Simulation summary

When tetragonal ruthenium nickel silicide Ru4NiSi10 (I4/m) is calculated with DFT (PBEsol), the energy of formation is -0.5 eV per atom.
We ran DFT (PBEsol) on Ti2CdSi (Pmmm) (+3.6% shear strain between [010] and [100]) and found that its theoretical band gap is 0.0 eV.
When orthorhombic ordered SnS0.5Se0.5 (Amm2) (in the Pb2SSe lattice) is calculated with rev-vdW-DF2, the theoretical band gap is 0.6 eV.
When tetragonal barium zirconium titanium oxide Ba2ZrTiO6 (P4/mmm) (+0.8% [001] uniaxial strain) is calculated with DFT (PBE), the volume is 14 Å³ per atom.
When monoclinic TiHfGe2O8 (Pm) is calculated with DFT (PBEsol), the shortest distance from O to its first shell of neighbours is 1.746 Å and the longest distance from O to its first shell of neighbours is 2.372 Å.
We ran PET-OMat-S (machine-learned potential) on tetragonal tantalum arsenide (TaAs) (I4_1md) (biaxial ε∥ = +1.5%, (110) plane) and found that its lowest optical phonon at the zone centre (negative if imaginary) is 118.0 cm⁻¹.
When tetragonal molybdenum vanadium nitride MoVN2 (P4/mmm) is calculated with DFT (PBEsol), the volume is 9 Å³ per atom.
When WMoO6 (P4cc) (-0.5% biaxial strain in the (001) plane) is calculated with DFT (PBE) (remark: doubtful: the result may have an error that comes from the set-up or the analysis), the mean electron mass is 0.24 electron masses.